Calculated properties

DFT-LDA gives VPd$_{2}$Cu in P4/mmm, tetragonal an enthalpy of formation of -0.2 eV atom⁻¹. MS2 predicts that Ag$_{2}$CdGeS$_{2}$Se$_{2}$ in C2, monoclinic (remark: doubtful: it includes the strain energy of another functional's geometry) has an enthalpy of formation of -0.3 eV atom⁻¹. DFT-LDA gives Ti$_{3}$Pt$_{2}$PdIn$_{2}$Al in Amm2, orthorhombic (remark: doubtful: it includes the strain energy of another functional's geometry) an enthalpy of formation of -0.7 eV atom⁻¹. PET-OMAD-S (machine-learned potential) predicts that BaCaLi$_{2}$P$_{2}$ in P-3m1, trigonal has an enthalpy of formation of -1.0 eV atom⁻¹. optB88-vdW predicts that YLuH$_{4}$ in P4/mmm, tetragonal (1 + 1 superlattice) has an enthalpy of formation of -0.8 eV atom⁻¹. GGA-PBEsol gives TaSi$_{7}$C$_{2}$Ge$_{6}$ in Imm2, orthorhombic an enthalpy of formation of 0.5 eV atom⁻¹. GGA-PBEsol predicts that LaAuCo2 in R3m has an enthalpy of formation of -0.1 eV atom⁻¹. MS-PBEl gives WNbC2 in Amm2 (remark: doubtful: it includes the strain energy of another functional's geometry) an enthalpy of formation of -0.1 eV atom⁻¹. WC predicts that TaMo2C in P63/mmc (remark: doubtful: it includes the strain energy of another functional's geometry) has an enthalpy of formation of -0.1 eV atom⁻¹. HSE06 hybrid DFT predicts that Fe3SnAl2 in P4/mmm (remark: doubtful) has an enthalpy of formation of 0.0 eV atom⁻¹. r2SCAN meta-GGA predicts that Ti2WNi in P4/mmm has an enthalpy of formation of -0.2 eV atom⁻¹. GGA-PBEsol gives Hf$_{4}$CN$_{3}$ in I4/mmm, tetragonal an enthalpy of formation of -1.7 eV atom⁻¹.